Computed values

According to rev-vdW-DF2, CH3OH* + F* → CH3O* + HF* on Mo(111) (remark: not checked against measurements) has a surface reaction energy ΔE, each adsorbate in its own cell of 0.40 eV. At the r²SCAN on r²SCAN+rVV10 geometries level, the reaction Mg-O + HF → Mg-F + H-O of one molecule with one Mg-O bond in MgSiO3 in the amorphous state (for one 2.03 Å Mg–O linkage taken as typical, its attacked Mg having 5 bonds to O and its outgoing O having 1 to Si and 2 to Mg, at 121° and 124° to the linkage) (remark: the same calculation in r2SCAN+rVV10 missed its lab check on reaction energies; a learned potential made the glass; other bonds change too; the search is unsure in glasses with a metal; the molecule falls apart with no barrier; the attacked bond doesn't fully break) shows an energy of reaction from the separated gas molecule and glass, negative when energetically favored of -0.50 eV. At the optB88-vdW//rev-vdW-DF2 level, the bimolecular surface reaction of Al(CH3)3Cl and WOCl3 adsorbates to Al(CH3)2Cl and WO(CH3)Cl3 adsorbates on the (110) face of tungsten (remark: this method puts whole depositions too far uphill; a bond is so stretched that an adsorbate may be little more than its pieces) shows a surface reaction energy ΔE, each adsorbate in its own cell of 0.81 eV. At the RPBE//r²SCAN+rVV10 level, the reaction HexSH → C6H13S* + H* (by C-H scission; HexSH = hexanethiol) on bare (0001) face of ruthenium (1.01 nm² of surface per supercell) (remark: not checked against measurements) shows a reaction energy to the adsorbed products relative to the separated reactants (annealed surface) of -0.20 eV. According to ωB97M-V//r²SCAN+rVV10, the reaction O-H* + Ru(EtCp)2 → O-Ru(EtCp)* + EtCpH (Ru(EtCp)2 = bis(ethylcyclopentadienyl)ruthenium) at a full inhibitor layer of benzoic acid (bound by PhCOOH + OH* → C7H5O2* + H2O; 0.7 per nm²) on SiOCH, modeled as methylated amorphous SiO2 with 2.8 Si-CH3 and 1.4 OH per nm² (1.45 nm² of surface per supercell) (remark: not checked against measurements; one patch of a glass that a learned potential made; the separated products may be too high; the slab may have a lower form) has a ΔE, separated reactants → separated products of 2.41 eV. According to optB88-vdW//r²SCAN+rVV10, the reaction [C5H7O2]* + Ru(chd)(CO)3 → [C5H7O2]Ru(chd)(CO)2* + CO (Ru(chd)(CO)3 = tricarbonyl(1,3-cyclohexadiene)ruthenium) at a full inhibitor layer of acetylacetone (enol) (bound by Hacac + NH2* → C5H7O2* + NH3; 3.4 per nm²), less one molecule per cell, on a-Si3N4 with 4.3 NH2/nm² and 4.3 NH/nm² (1.16 nm² of surface per supercell) (remark: not checked against measurements; its edge-sharing tetrahedra may be unusually reactive; one patch of a glass that a learned potential made; the separated products may be too high; the slab has a lower form) has a ΔE, separated reactants → separated products of 0.61 eV. At the rev-vdW-DF2 level, the elementary step CH3N(CH)CH2CN(CH3)CH3* + * → CH3N(C)CH2CN(CH3)CH3* + H* on Ni(111) (remark: not checked against measurements) shows a surface reaction energy ΔE, each adsorbate in its own cell of -0.50 eV. According to RPBE//rev-vdW-DF2, the reaction H2O* + O* → 2 OH* on Si-terminated hexagonal MoSi2(10-11) (remark: not checked against measurements) has a surface reaction energy ΔE, each adsorbate in its own cell of -0.67 eV. At the r²SCAN+rVV10//rev-vdW-DF2 level, the elementary step SiI3N(CH3)2* + * → SiI2N(CH3)2* + I* on C54-TiSi2(111) with Si termination (remark: not checked against measurements) shows a surface reaction energy ΔE, each adsorbate in its own cell of -1.26 eV. According to r²SCAN+rVV10//rev-vdW-DF2, the Al–F bond cleavage AlF* → Al* + F* on the Al/Rh-terminated (110) face of RhAl (remark: this method puts whole depositions too far uphill) has a surface reaction energy ΔE, each adsorbate in its own cell of 1.53 eV. According to optB88-vdW//rev-vdW-DF2, NH3(ads) → NH2(ads) + H(ads) on acetylacetonate-covered Ir(111) (3.1 ligands/nm²) (1.61 nm² cell, acac: acetylacetonate) (remark: not checked against measurements; the layer rearranges into a higher form than its reference, and a lower one may exist; the layer rearranges into a lower form than its reference; the layer has a lower arrangement that the search missed; the search may have missed a lower arrangement of the layer) has a surface reaction energy ΔE, each adsorbate in its own cell of 0.65 eV. According to optB88-vdW//rev-vdW-DF2, the reaction Co(CO)3(NO)* → Co(CO)3* + NO* on Al/Co-terminated CoAl(110) (remark: this method puts whole depositions too far uphill) has a surface reaction energy ΔE, each adsorbate in its own cell of -0.71 eV. At the RPBE//r²SCAN+rVV10 level, the etch step (*Si)SiH2(OH) + H(g) → *Si• + SiH3(OH)(g) (H• breaking the last Si-Si back bond) on Si(111) surface with each topmost Si atom bonded to one H atom (simulation box with 1.15 nm² in-plane area) (remark: not checked against measurements) shows an E(separated products) − E(separated reactants) of -1.32 eV. According to r²SCAN+rVV10//rev-vdW-DF2, the step WO(OH)Cl2* + H* → WOCl2* + H2O* on the Si-terminated (112) facet of the tetragonal phase of WSi2 (remark: this method puts whole depositions too far uphill; the surface itself rearranges) has a surface reaction energy ΔE, each adsorbate in its own cell of 0.81 eV. At the optB88-vdW//rev-vdW-DF2 level, the reaction Al(C2H5)3Cl* + Ti(N(CH3)2)2Cl* → Ti(N(CH3)2)2(C2H5)Cl* + Al(C2H5)2Cl* on Al-terminated Al3Ti(110) (remark: this method puts whole depositions too far uphill) shows a surface reaction energy ΔE, each adsorbate in its own cell of 0.03 eV. At the optB88-vdW//rev-vdW-DF2 level, the elementary step SiHCl2* + * → SiHCl* + Cl* on Rh(211) (remark: not checked against measurements) shows a surface reaction energy ΔE, each adsorbate in its own cell of -0.81 eV. According to rev-vdW-DF2//r²SCAN+rVV10, the reaction [C2H5O]* + Mo(NtBu)2(NMe2)2 → NMe2* + [C2H5O]Mo(NtBu)2(NMe2) (Mo(NtBu)2(NMe2)2 = bis(tert-butylimido)bis(dimethylamido)molybdenum) at a full inhibitor layer of ethanol (bound by EtOH + OH* → C2H5O* + H2O; 5.4 per nm²) on OH-terminated amorphous Al2O3 (7.2 OH nm⁻²) (1.11 nm² of surface per supercell) (remark: not checked against measurements; in the adsorbed product the ligand only bridges to the surface; one patch of a glass that a learned potential made; the slab has a lower form) has a reaction energy from the separated reactants to the adsorbed products of 0.92 eV. According to HSE06-D3(BJ)//r²SCAN+rVV10, the reaction N2(g) → N2* (addition to dangling bonds; one N atom bonds to each site) at an atom of a step's edge and the lower terrace's nearest (bare Si and bare C) on otherwise H-terminated 4H-SiC(000-1) with bilayer steps (slab model with a 2.62 nm² lateral cell) (remark: not checked against measurements) has an E(product) − E(separated reactants) of -0.79 eV. At the optB88-vdW//rev-vdW-DF2 level, the elementary step CH3C(CH3)(O)N* + * → CH3C(CH3)O* + N* on Cu(111) (remark: not checked against measurements) shows a surface reaction energy ΔE, each adsorbate in its own cell of 0.72 eV. According to RPBE//rev-vdW-DF2, the dissociation of SiH3Br* into SiH2Br* and H* on the Si-terminated TiSi(210) surface (lattice parameters b < c < a) (remark: not checked against measurements) has a surface reaction energy ΔE, each adsorbate in its own cell of 0.05 eV. According to RPBE//rev-vdW-DF2, the reaction Ni(dmap)2* → Ni(CH3N(CH3)CHCH(CH3)O)(dmap)* + H* on Si-terminated NiSi2(111) (dmap: 1-dimethylamino-2-propoxide) (remark: this method puts whole depositions too far uphill) has a surface reaction energy ΔE, each adsorbate in its own cell of -0.91 eV.